First-principles data

| compound | case | method | electric dipole moment [D] |
|---|---|---|---|
| gaseous BCl3(OH2) | name: aquatrichloroboron | ωB97M-V without VV10//ωB97X-D3(BJ) | 4.74 |